glassy WO3, oxygen self-interstitial (O_{i}), average over sites / HSE (remark: this method missed its lab check; a learned potential made the glass) / E_vert(0→+1) referenced to the valence band maximum: 0.26 eV / energy separation from the vertical 0 → +1 level up to the conduction band edge: 3.55 eV / E_vert(-1→-2) referenced to the valence band maximum: 3.57 eV / energy separation from the vertical -1 → -2 level up to the conduction band edge: 0.20 eV
amorphous Zr2Al2O7, Rh on Al's site, mean over sites / HSE (remark: this method missed its lab check; a learned potential made the glass) / E_vert(-1→0) referenced to the valence band maximum: 1.21 eV / energy separation from the vertical -1 → 0 level up to the conduction band edge: 4.07 eV / E_vert(-1→-2) referenced to the valence band maximum: 4.73 eV / energy separation from the vertical -1 → -2 level up to the conduction band edge: 0.54 eV / E_vert(-2→-1) referenced to the valence band maximum: 2.57 eV / energy separation from the vertical -2 → -1 level up to the conduction band edge: 2.70 eV
glassy Si4N2O5, boron substituting for silicon (B_{Si}), average over sites / HSE (remark: this method missed its lab check in oxides; a learned potential made the glass; HSE06 spreads holes too much in silica; only 2 of 6 sites gave a value) / E_vert(0→-1) referenced to the valence band maximum: 3.01 eV / energy separation from the vertical 0 → -1 level up to the conduction band edge: 2.51 eV
glassy Ta2O5, nickel interstitial defect (Ni_{i}), average over sites / HSE (remark: this method missed its lab check; a learned potential made the glass) / E_vert(+3→+2) referenced to the valence band maximum: 2.27 eV / energy separation from the vertical +3 → +2 level up to the conduction band edge: 2.61 eV / E_vert(+2→+1) referenced to the valence band maximum: 4.36 eV / energy separation from the vertical +2 → +1 level up to the conduction band edge: 0.52 eV / E_vert(+1→+2) referenced to the valence band maximum: 2.02 eV / energy separation from the vertical +1 → +2 level up to the conduction band edge: 2.86 eV